We ran r²SCAN+rVV10 on wolframite-type ScTaO₄ and found that its me* is 2.33 m_e.